[DD-PBE0 on HSE06 geometries] monoclinic HfO2, nitrogen at the oxygen position paired with tin at the hafnium position (N_O–Sn_Hf), charge +2, spin 1/2, on the O site with 3 Hf at a mean 2.08 Å, about C1 symmetry, nucleus: Hf with 7 O at 2.05 to 2.26 Å, 3.06 Å from the atom with the most spin: ∫(ρ↑ − ρ↓) dV over the atom's Voronoi cell = 0.005 electrons
[DD-PBE0 on HSE06 geometries] 4H-SiC [P63mc], interstitial Ru, 4H polytype, charge +1, spin 1/2, about Cs symmetry, nucleus: Si with 4 C at 1.84 to 1.88 Å, 4.01 Å from the atom with the most spin: ∫(ρ↑ − ρ↓) dV over the atom's Voronoi cell = 0.029 electrons